Task: estimate the HSE06 result for MoIrGe in Imma, orthorhombic.
Answer: E_f -0.12 eV per atom

Q: What does r2SCAN+SOC give for BaIrZn3 in I4mm, tetragonal?
A: The E_f is -0.21 eV per atom.

Task: estimate the r2SCAN+D3(BJ) result for Te4O4Se3S in Cm, monoclinic.
Answer: E_f -0.48 eV per atom

Q: What does r2SCAN give for ferroelectric NaNO2?
A: The E_f is -0.96 eV per atom.
In experiments on it, the formation enthalpy is -86.6 kcal/mol (298 K).

Q: What does r2SCAN give for TiV3O6 in R3, rhombohedral?
A: The E_f is -2.81 eV per atom.

Q: What does r2SCAN give for KYRuH6 in F-43m?
A: The E_f is -0.50 eV per atom.

Q: What does HSE06 give for Cs2BaMnBr6 in P-3m1, trigonal?
A: The E_f is -1.94 eV per atom.

Q: What does PBEsol give for TaNbVSi6 in P2, monoclinic?
A: The E_f is -0.59 eV per atom.

Q: What does SevenNet-l3i5 (machine-learned potential) give for LiAuTe2 in P3m1, trigonal?
A: The E_f is -0.22 eV per atom.

Task: estimate the r2SCAN result for NaIrF6 in R-3m, rhombohedral.
Answer: E_f -2.03 eV per atom

Q: What does HSE06 give for MgAg2Se4 in I4_1/a, tetragonal?
A: The E_f is -0.25 eV per atom.

Q: What does PET-OMAD-S (machine-learned potential) give for TaTi4C5 in I4/m?
A: The E_f is -0.94 eV per atom.

Task: estimate the PET-OMat-S (machine-learned potential) result for HfPdAgSi2 in I-4m2.
Answer: E_f -0.40 eV per atom

Task: estimate the r2SCAN result for ordered RbCuS0.5Se0.5 in Amm2, orthorhombic.
Answer: E_f -0.86 eV per atom

Q: What does PET-OMAD-S (machine-learned potential) give for Rb4HCl3 in Pm-3m, cubic?
A: The E_f is -1.52 eV per atom.

Task: estimate the r2SCAN result for FeWB4 in Immm (remark: doubtful).
Answer: E_f -0.06 eV per atom

Q: What does r2SCAN give for LaYMn2Ru2P4 in C222, orthorhombic?
A: The E_f is -0.96 eV per atom.

Q: What does optB88-vdW give for B6NP5 in P3m1, trigonal (remark: doubtful: it includes the strain energy of another functional's geometry)?
A: The E_f is -0.40 eV per atom.

Task: estimate the HSE06 result for Ba2SrNa in Pmmm, orthorhombic (remark: doubtful: it relaxed to a cell whose proportions differ from the given one's by over 8%).
Answer: E_f 0.04 eV per atom

Q: What does PBEsol give for Pb2SiS4 in P2_1/m, monoclinic?
A: The E_f is -0.64 eV per atom.

Task: estimate the optB86b-vdW result for AlTaO4 in C2/m, monoclinic (remark: doubtful: it includes the strain energy of another functional's geometry).
Answer: E_f -3.15 eV per atom

Task: estimate the r2SCAN result for ordered BeSn0.5Ge0.5PAs in C2, monoclinic.
Answer: E_f -0.27 eV per atom

Q: What does r2SCAN give for CrRh in Pmma, orthorhombic?
A: The E_f is 0.07 eV per atom.

Q: What does vdW-DF2 give for SrLaAu2P2 in P-3m1 (remark: doubtful: it includes the strain energy of another functional's geometry)?
A: The E_f is -0.86 eV per atom.

Q: What does r2SCAN give for CsTlBa2Br6 in R3?
A: The E_f is -2.19 eV per atom.

Task: estimate the vdW-DF2 result for RuNi2Ge4 in R-3m, rhombohedral (remark: doubtful: it includes the strain energy of another functional's geometry).
Answer: E_f 0.16 eV per atom

Task: estimate the r2SCAN result for VMnZn in I4mm, tetragonal.
Answer: E_f 0.04 eV per atom

Task: estimate the r2SCAN result for Ti3Ir2NiAl3 in P-62m, hexagonal.
Answer: E_f -0.86 eV per atom

Task: estimate the PET-OMat-S (machine-learned potential) result for TaNi2Al in P4/mmm, tetragonal.
Answer: E_f -0.43 eV per atom

Task: estimate the OFR2 result for Y4PdZn in P4/mmm.
Answer: E_f -0.38 eV per atom

Task: estimate the HSE06 result for Ca2ReNi2 in C2/m, monoclinic.
Answer: E_f 0.26 eV per atom

Q: What does r2SCAN give for ordered InSb0.5As0.5 in I-42d, tetragonal?
A: The E_f is -0.31 eV per atom.